Calculated properties

gaseous W(NtBu)(NMe2) (name: (tert-butylimido)(dimethylamido)tungsten) was studied in G0W0@ωB97X-D3(BJ)//ωB97X-D3(BJ) (remark: not checked against measurements; a ground state's spin is unsure), where its vertical ionization energy from occupied level 13 (counted from the HOMO, degenerate levels as one) equals 12.6 eV, its vertical ionization energy from occupied level 14 (counted from the HOMO, degenerate levels as one) equals 12.8 eV, its vertical ionization energy from occupied level 15 (counted from the HOMO, degenerate levels as one) equals 13.4 eV, its vertical ionization energy from occupied level 16 (counted from the HOMO, degenerate levels as one) equals 13.7 eV, its vertical ionization energy from occupied level 17 (counted from the HOMO, degenerate levels as one) equals 14.1 eV and its vertical ionization energy from occupied level 18 (counted from the HOMO, degenerate levels as one) equals 14.9 eV.
Within DFT-r2SCAN, the C-C pair (interstitial C) in Co [Fm-3m] (108-site supercell, 4.33 Å apart, sharing no host neighbours, each C beside 6 Co) is found to have a relaxation volume change ΔV_rel on pairing of 0.2 Å3, a largest displacement among the host lattice atoms of 0.12 Å, a Bader charge on C of -0.96 e and a shortest C-Co interatomic distance of 1.86 Å.
Within DFT-HSE06, Fe on Ta's site in ferroelectric LiTaO3 [R3c] (remark: a charge may not be stable; the carriers may be the host's own; a further charge may be stable; this method missed its lab check) is found to have a highest stable charge state of 5 e.
Within transition-state theory on rev-vdW-DF2//r²SCAN+rVV10, the reaction Cl* + H* → HCl(g) (recombinative desorption) at the two atoms of the upper terrace's last dimer (Ge-Cl and Ge-H) on otherwise bare Si(001)-2×1 surface with rebonded SB-type steps (A = 4.73 nm² per surface cell) (remark: r2SCAN+rVV10 missed its lab check on barriers; a structure isn't fully relaxed; the products lie above the transition state; the saddle may be that of another motion; the steps were kept buckled, though a level form with spins is lower in some methods) is found to have a log₁₀ of the first-order rate constant for barrier crossing at 400 °C, in s⁻¹ of 3.0, a log₁₀ of the first-order rate constant for barrier crossing at 600 °C, in s⁻¹ of 5.7, a log₁₀ of the first-order rate constant for barrier crossing at 800 °C, in s⁻¹ of 7.4 and a log₁₀ of the first-order rate constant for barrier crossing at 1000 °C, in s⁻¹ of 8.5.
Within DFT-HSE06, an O vacancy near the interface of SiO2 on the polar faces of Al0.25Ga0.75N (2.7 Å into the amorphous SiO2 from interface 2, the N face, (000-1), of Al0.25Ga0.75N against SiO2, at a site bonded to 2 Si, Fermi level at the VBM of Al0.25Ga0.75N, against O2 molecules) (remark: one site in one model; includes a wider rearrangement of the stack; not converged with the cell's size; not checked against measurements) is found to have a defect formation energy in charge state +2 of -1.22 eV.
an extra Rh atom in amorphous Ga2O3 (charge -1, Fermi level at mid-gap, mean over cells' lowest sites) was studied in r²SCAN+rVV10 on r²SCAN geometries (remark: not checked against measurements; a learned potential made the glass; charge or spin leaves the guest in some cells), where its formation energy in the Rh-rich limit (bulk Rh reference) equals 3.18 eV and its dissolution energy with respect to a free Rh atom equals -2.61 eV.
Within LAK on r²SCAN geometries, an In atom (bonded to 4 O and 1 H; to 5 O without the defect; 2.07 Å from the defect) at an O vacancy holding two H (charge 0; as two H on metals; the missing O was bonded to 1 In, 1 Ga and 1 Zn; nearest metals Ga at 1.8 Å, Zn at 1.9 Å, In at 2.2 Å, Ga at 3.2 Å and Ga at 3.5 Å) in amorphous oxide with a metal composition of In:Ga:Zn = 3:2:1 (remark: such values missed their lab check, which had only other elements; a learned potential made the glass) is found to have an indium-115 quadrupolar coupling C_Q of -178 MHz.
Within DFT-HSE06, vanadium at the Si position adjacent to F in an interstitial position in 4H-SiC (4H polytype, charge -1, spin 1/2, on the hexagonal site of Si, about Cs symmetry, nucleus: Si with 1 F at 1.88 Å and 4 C at 1.91 to 1.94 Å, 3.08 Å from the atom with the most spin, mean of 2 alike) (remark: a mean over unlike nuclei or directions) is found to have a site spin magnetisation (Voronoi-cell integration) of 0.009 electrons, a N_s↑ − N_s↓ in the atom's PAW sphere of 0.003 electrons and a spin-up minus spin-down p occupation in the atom's PAW sphere of 0.005 electrons.